Calculated properties

Crystal & Symmetry & Theory & Result \\
\hline
KNaMgO$_2$ & C2/c, #15 & r2SCAN shifted to the HSE06 gap & refractive index at 589 nm for light polarized along b 1.65; refractive index at 589 nm in a direction 53° from the a axis 1.65; n (λ = 589 nm, E at 17° to c) 1.66 \\
Cs$_2$LiBi & Cmcm, #63 & r2SCAN shifted to the HSE06 gap with spin–orbit coupling & index of refraction along a at a wavelength of 589 nm 3.02; refractive index at 589 nm for light polarized along b 3.70; refractive index along the c axis at 589 nm 3.13 \\
AgCdAlTe$_3$ & Cm, #8 & r2SCAN+rVV10 shifted to the HSE06 gap & refractive index at 589 nm for light polarized along b 2.86; refractive index at 589 nm in a direction 15° from the a axis 3.11; n (λ = 589 nm, E at 11° to c) 3.16 \\
C$_{12}$H$_8$CoN$_4$O$_2$ & P2$_1$/c, #14 & r2SCAN+rVV10 shifted to the HSE06 gap & refractive index at 589 nm in a direction 39° from the a axis 1.70; n (λ = 589 nm, E at 40° to c) 1.98; refractive index at 589 nm for light polarized along b 2.03 \\